Simulation summary

Q: What does PBEsol give for an (010)-oriented 180° domain boundary in polar orthorhombic Hf0.5Zr0.5O2, space group Pca2_1 (with the tetragonal pattern reversed and the polar layers shifted by half a cell, cations ordered in planes that alternate along c) (remark: not checked against measurements)?
A: The wall energy is 349.5 mJ/m², the barrier for the whole wall to move one step (with oxygen staying in its cation tetrahedron) is 337.3 mJ/m² and the change in polarization across the wall (with oxygen staying in its cation tetrahedron) is 108.8 μC/cm².

Q: What does r2SCAN+rVV10 give for the 180° domain wall on (110) in polar orthorhombic (Pca21) ZrO2 (with the tetragonal pattern kept and the polar layers in register) (remark: not checked against measurements)?
A: The wall energy is 286 mJ/m², the barrier for the whole wall to move one step (with oxygen staying in its cation tetrahedron) is 36.2 mJ/m², the change in polarization across the wall (with oxygen staying in its cation tetrahedron) is 107.4 μC/cm² and the expansion across the wall is 2 pm.

Q: What does r2SCAN+rVV10 give for the 180° wall between polar domains on the (31-40) plane of wurtzite GaN (IDB* wall with one kink per 3.5 unit cells, moving by kink propagation, -3% biaxial strain in the basal plane) (remark: not checked against measurements)?
A: The wall energy is 452.6 mJ/m², the barrier for the whole wall to move one step is 199.2 mJ/m², the field that removes the barrier for the whole wall to move at 0 K is 32 MV/cm and the change in polarization across the wall is 294.6 μC/cm².

Task: estimate the LDA on r2SCAN+rVV10 geometries result for the 180° wall between polar domains on the (21-30) plane of wurtzite CdSe (IDB* wall with one kink per 2.5 unit cells, moving by kink propagation, +3% biaxial strain in the basal plane) (remark: not checked against measurements).
Answer: wall energy 95.6 mJ/m² and barrier for the whole wall to move one step 53.0 mJ/m²

Q: What does HSE06 on r2SCAN+rVV10 geometries give for the 180° domain wall on (21-30) in wurtzite Al0.833Sc0.167N (an IDB* with a kink every 2½ cells, whose step moves those kinks, one random arrangement of 216 sites) (remark: not checked against measurements)?
A: The wall energy is 229 mJ/m².

Q: What does r2SCAN+rVV10 give for an (010)-oriented 180° domain boundary in polar orthorhombic Hf0.625Zr0.375O2, space group Pca2_1 (tetragonal distortion pattern preserved across the wall, polar layers aligned, single random configuration of 216 sites) (remark: not checked against measurements)?
A: The wall energy is 393 mJ/m² and the mean barrier for the wall to move one step, held flat (with oxygen staying in its cation tetrahedron) is 48 mJ/m².

Task: estimate the r2SCAN+rVV10 result for an (100)-oriented 180° domain boundary in polar orthorhombic HfO2, space group Pca2_1 (tetragonal-like pattern retained with a half-cell shift of the polar layers, biaxial strain of -3% normal to the polar axis) (remark: not checked against measurements).
Answer: wall energy 652.2 mJ/m², barrier for the whole wall to move one step (with oxygen staying in its cation tetrahedron) 14.8 mJ/m², field that removes the barrier for the whole wall to move at 0 K (with oxygen staying in its cation tetrahedron) 1.5 MV/cm, change in polarization across the wall (with oxygen staying in its cation tetrahedron) 126.9 μC/cm² and expansion across the wall 1 pm

Q: What does PBEsol give for the 180° wall between polar domains on the (10-10) plane of wurtzite BeO (zigzag inversion domain boundary of IDB* type, (0001) biaxial strain of -4%) (remark: not checked against measurements)?
A: The wall energy is 266.1 mJ/m², the barrier for the whole wall to move one step is 656.5 mJ/m² and the change in polarization across the wall is 275.1 μC/cm².

Q: What does r2SCAN+rVV10 give for the 180° wall between polar domains on the (10-10) plane of wurtzite Al0.870Sc0.130N (zigzag IDB* wall, 1 random configuration, cell size 216 sites) (remark: not checked against measurements)?
A: The wall energy is 210 mJ/m² and the mean barrier for the wall to move one step, held flat is 504 mJ/m².

Q: What does PBEsol on r2SCAN+rVV10 geometries give for the 180° wall between polar domains on the (11-20) plane of wurtzite Al0.833B0.167N (armchair domain wall, single random-alloy snapshot (240 sites)) (remark: not checked against measurements)?
A: The wall energy is 322 mJ/m² and the mean barrier for the wall to move one step, held flat is 267 mJ/m².

Q: What does r2SCAN give for an (110)-oriented 180° domain boundary in polar orthorhombic Zr0.75Hf0.25O2, space group Pca2_1 (with the tetragonal pattern reversed and the polar layers in register, cations ordered with one Hf in each 12-atom cell) (remark: not checked against measurements)?
A: The wall energy is 167 mJ/m², the barrier for the whole wall to move one step (with oxygen crossing the cation plane) is 58.1 mJ/m² and the change in polarization across the wall (with oxygen crossing the cation plane) is 136.4 μC/cm².

Task: estimate the r2SCAN on r2SCAN+rVV10 geometries result for the 180° wall between polar domains on the (10-10) plane of wurtzite Al0.333Ga0.667N (zigzag IDB* wall, 1 random configuration, cell size 216 sites) (remark: not checked against measurements).
Answer: wall energy 311 mJ/m² and mean barrier for the wall to move one step, held flat 559 mJ/m²